Simulation summary

At the HISS level, a V_O–H complex near the m-HfO₂(001)/a-SiO₂ interface (located in the monoclinic-phase HfO₂, 5.9 Å off interface #1) (remark: one site in one model; the passivant doesn't stay bonded at the defect; its depth differs with its charge; the same calculation in HSE06 missed its lab check) shows an ε(+3/+1) − E_VBM (monoclinic HfO₂) of 2.79 eV.